Task: estimate the r2SCAN meta-GGA result for a neutral fluorine vacancy (site 2 of 3) in AgRhF5 [C2/c, No. 15] (28-atom supercell).
Answer: maximum host-atom displacement Δr_max 0.296 Å

Task: estimate the r2SCAN meta-GGA result for neutral hydrogen in an interstitial position in PtNi3Zn4 [Pmmm, No. 47] (32-atom supercell).
Answer: maximum host-atom displacement Δr_max 0.148 Å

Task: estimate the HSE06 hybrid DFT result for neutral copper in an interstitial position in BaTlO6I [P312, No. 149] (27-atom supercell) (remark: doubtful: a label or description may not fit the structure that was computed).
Answer: maximum host-atom displacement Δr_max 2.338 Å

Q: What does r2SCAN meta-GGA give for a neutral native rhodium interstitial in Ca2TiRh4As3 [P-4m2, No. 115] (30-atom supercell)?
A: The maximum host-atom displacement Δr_max is 1.185 Å.

Q: What does r2SCAN meta-GGA give for neutral helium in an interstitial position in Sc3Cu2Zn3 [P-62m, No. 189] (24-atom supercell)?
A: The maximum host-atom displacement Δr_max is 0.545 Å.

Task: estimate the r2SCAN meta-GGA result for a neutral O interstitial in SrAg4Ge2 [P2/m] (28-atom cell).
Answer: maximum host-atom displacement Δr_max 0.205 Å

Q: What does r2SCAN meta-GGA give for a neutral native sulfur interstitial in Cu2CdGeS2Te2 [Fmm2, No. 42] (32-atom supercell)?
A: The maximum host-atom displacement Δr_max is 1.035 Å.

Task: estimate the r2SCAN+rVV10 result for a neutral native chlorine interstitial in lead chloride [Fm-3m, No. 225] (24-atom supercell) (remark: doubtful: the cell, or its vacuum, may be too small for this result).
Answer: maximum host-atom displacement Δr_max 3.450 Å

Task: estimate the r2SCAN meta-GGA result for neutral lithium in an interstitial position in YGe2TaO8 [I-4, No. 82] (24-atom supercell).
Answer: maximum host-atom displacement Δr_max 0.171 Å

Q: What does r2SCAN meta-GGA give for a neutral native gold interstitial in Ca2AuZn4Si3 [P-4m2, No. 115] (30-atom supercell)?
A: The maximum host-atom displacement Δr_max is 2.894 Å.

Q: What does r2SCAN meta-GGA give for a neutral native indium interstitial in InAl5P6 [C222, No. 21] (24-atom supercell)?
A: The maximum host-atom displacement Δr_max is 1.564 Å.

Q: What does r2SCAN meta-GGA give for a neutral H interstitial in WB4 [P63/mmc] (40-atom cell)?
A: The maximum host-atom displacement Δr_max is 0.037 Å.